Q: What does AM05 give for the (110) surface of ScCu2Al (space group Fm-3m) (4.3 Å film)?
A: The density of states within about 0.2 eV of the Fermi energy is 0.505 states/eV per atom.

Task: estimate the HSE06+D3(BJ) result for a sheet of Hf2TaS4Se2 (space group C2/m) (1 layer).
Answer: density of states within about 0.2 eV of the Fermi energy 0.259 states/eV per atom

Q: What does DFT-r2SCAN give for the (100) surface of La2Ir2Pt2P3 (space group I-4m2) (6.1 Å film)?
A: The density of states within about 0.2 eV of the Fermi energy is 0.611 states/eV per atom.

Task: estimate the DFT-r2SCAN result for a (001)-oriented CrPd3Au surface (space group C2/c, No. 15) (6.8 Å slab) (remark: not the ground state).
Answer: density of states within about 0.2 eV of the Fermi energy 0.992 states/eV per atom, spin polarisation in the vicinity of the Fermi level 59.80 % and largest atomic spin magnetic moment 3.775 μ_B

Task: estimate the DFT-r2SCAN result for a (100)-oriented BaPdP surface (space group I41md, No. 109) (6.6 Å slab).
Answer: density of states within about 0.2 eV of the Fermi energy 0.827 states/eV per atom

Q: What does DFT (LDA) give for a (010)-oriented Pd8AgZn2 surface (space group Immm, No. 71) (10.3 Å slab)?
A: The density of states within about 0.2 eV of the Fermi energy is 1.117 states/eV per atom.

Task: estimate the r2SCAN+rVV10 result for AuCrTe2 (space group R-3m, No. 166).
Answer: density of states within about 0.2 eV of the Fermi energy 0.096 states/eV per atom, spin polarisation in the vicinity of the Fermi level 85.21 % and largest atomic spin magnetic moment 3.250 μ_B

Task: estimate the DFT-PBEsol result for a (100)-oriented Mn2FeCo surface (space group I-4m2, No. 119) (6.9 Å slab) (remark: doubtful).
Answer: density of states within about 0.2 eV of the Fermi energy 1.469 states/eV per atom, spin polarisation in the vicinity of the Fermi level -13.43 % and largest atomic spin magnetic moment 3.254 μ_B

Q: What does r2SCAN+SOC give for HfNb6Mo2 (space group C2/m, No. 12)?
A: The density of states within about 0.2 eV of the Fermi energy is 1.067 states/eV per atom.

Task: estimate the mBEEF result for a (101)-oriented CaRuB surface (space group P4/nmm, No. 129) (10.6 Å slab).
Answer: density of states within about 0.2 eV of the Fermi energy 0.452 states/eV per atom

Q: What does HSE12 give for the (100) surface of TaCo4Al3 (space group I4/mmm) (4.1 Å film)?
A: The density of states within about 0.2 eV of the Fermi energy is 0.181 states/eV per atom, the spin polarisation in the vicinity of the Fermi level is 14.29 % and the largest atomic spin magnetic moment is 1.731 μ_B.

Task: estimate the r2SCAN+SOC result for NaPdTl2F6 (space group I4/mmm, No. 139).
Answer: density of states within about 0.2 eV of the Fermi energy 0.507 states/eV per atom

Q: What does DFT-HSE06 give for SrCu3 (space group R-3m, No. 166)?
A: The density of states within about 0.2 eV of the Fermi energy is 0.295 states/eV per atom and the mean carrier speed at the Fermi energy is 8.591 10⁵ m/s.

Q: What does BEEF-vdW give for a (110)-oriented Ag2CuIn4 surface (space group C2/m, No. 12) (8.1 Å slab)?
A: The density of states within about 0.2 eV of the Fermi energy is 0.487 states/eV per atom.

Task: estimate the WC result for CaCoMnGe2 (space group I-4m2).
Answer: density of states within about 0.2 eV of the Fermi energy 0.472 states/eV per atom, spin polarisation in the vicinity of the Fermi level -13.48 % and largest atomic spin magnetic moment 2.620 μ_B

Q: What does DFT-HSE06 give for a (100)-oriented Y2ScIn2 surface (space group P4/mbm, No. 127) (11.7 Å slab)?
A: The density of states within about 0.2 eV of the Fermi energy is 0.635 states/eV per atom.

Q: What does DFT-PBEsol give for a (100)-oriented BaCu2P2 surface (space group P4/nmm, No. 129) (8.5 Å slab)?
A: The density of states within about 0.2 eV of the Fermi energy is 0.434 states/eV per atom.

Task: estimate the DFT-r2SCAN result for Ni2CuGe4 (space group R-3m, No. 166).
Answer: density of states within about 0.2 eV of the Fermi energy 0.336 states/eV per atom

Q: What does DFT (LDA) give for the (110) surface of Ti2CoGa (space group P4/mmm) (3.9 Å film)?
A: The density of states within about 0.2 eV of the Fermi energy is 1.123 states/eV per atom.

Task: estimate the MS-PBEl result for a (001)-oriented Ba3Ag4Sn2 surface (space group C2/m, No. 12) (9.3 Å slab).
Answer: density of states within about 0.2 eV of the Fermi energy 0.745 states/eV per atom

Q: What does SCAN+rVV10 give for a (010)-oriented Hf5Ga surface (space group Cmmm, No. 65) (19.6 Å slab)?
A: The density of states within about 0.2 eV of the Fermi energy is 1.289 states/eV per atom.

Task: estimate the DFT-HSE06 result for a (10-10)-oriented MgScCu2 surface (space group P63/mmc, No. 194) (11.4 Å slab).
Answer: density of states within about 0.2 eV of the Fermi energy 0.543 states/eV per atom

Task: estimate the vdW-DF-C09 result for the (001) surface of MgCu4P2 (space group P42/mnm) (9.3 Å film).
Answer: density of states within about 0.2 eV of the Fermi energy 0.163 states/eV per atom

Q: What does r2SCAN+rVV10 give for a (10-10) film of MgYTl (~13 Å thick, outermost Tl replaced by Au)?
A: The density of states within about 0.2 eV of the Fermi energy is 0.417 states/eV per atom.